| Compound | Space group | Case | Functional | Result |
|---|---|---|---|---|
| Ta₃WB₃ | R3m | at a pressure of 6 GPa | r²SCAN | density of states within about 0.2 eV of the Fermi level 0.386 states/eV per atom |
| LiRhCo₂C | P4/mmm | - | PBEsol | theoretical band gap 0.00 eV |